{"formula": "gaseous Rh(CO)(N2)", "case": "name: carbonyl(dinitrogen)rhodium", "xc": "binary-encounter-Bethe (BEB) theory on G0W0 levels//ωB97X-D3(BJ)", "remark": "not checked against measurements", "electron-impact ionization rate coefficient (Maxwellian electrons, kT = 2 eV) [m³/s]": 8.3e-16, "electron-impact ionization rate coefficient (Maxwellian electrons, kT = 3 eV) [m³/s]": 4.7e-15, "electron-impact ionization rate coefficient (Maxwellian electrons, kT = 5 eV) [m³/s]": 2.3e-14, "electron-impact ionization rate coefficient (Maxwellian electrons, kT = 10 eV) [m³/s]": 9.8e-14}